Computed values

With r2SCAN, we obtain for LiBa16Ag7Sc8O32 (space group I4/mmm) a net magnetization of 0.00 μB/atom. Calculations on Cd₂ZnTe₂Se (space group Cmc2₁) with r²SCAN+rVV10 yield a net magnetization of 0.00 μB/atom. Calculations on Hf₈GeTe₇Se₃₂ (space group C2/m) with vdW-DF-cx yield a net magnetization of 0.00 μB/atom. Calculations on La₃Zr₅N₈ (space group R3̄m) with r2SCAN yield a net magnetization of 0.00 μB/atom.